When Ga2Rh2La (P4/nmm) is calculated with r2SCAN+rVV10, the ωp (maximum over directions) is 4.20 eV and the ħω_p,max − ħω_p,min is 1.47 eV.

When Sc4LiSe5 (R-3m) is calculated with r2SCAN+rVV10, the E_form is -1.8 eV atom⁻¹.

We ran phonons alone in PBEsol, at 300 K on NaTl-type AlLi and found that its electron mean free path at room temperature is 12.2 nm.

When SnMgBaS4 (I-4) is calculated with DFT (r2SCAN), the effective hole mass mh* along the direction of largest mass is 2.25 m_0, the valence-band DOS effective mass is 1.36 m_0, the energy separation between the highest and second-highest valence bands at the VBM k-point is 0.36 eV, the smallest energy separation to the next band among states near the valence band maximum is 0.27 eV, the mean effective mass ratio max(me*, mh*)/min(me*, mh*) is 1.59 and the max(⟨me*⟩, ⟨mh*⟩) is 1.36 m_0.

We ran DFT (r2SCAN) on Bi2SrO6 (P-31m) and found that its Fröhlich coupling constant for electrons is 1.71, its Eb of the large electron polaron is 88.6 meV, its hole Fröhlich coupling constant α is 5.52, its average LO phonon energy is 51 meV, its high-frequency dielectric constant ε∞ used in the polaron model is 4.05 and its static relative permittivity εs entering the polaron model is 10.8.

When Pb2SeBr2 (P-3m1) is calculated with hybrid DFT (HSE06), the theoretical energy band gap is 2.0 eV.

When GaSn2Br5 (Pbcn) is calculated with r2SCAN+rVV10, the magnetic moment per atom is 0.0 μB/atom.

We ran r2SCAN+rVV10 on BiBr3 (C2/m) and found that its E_exf is 10.7 meV Å⁻².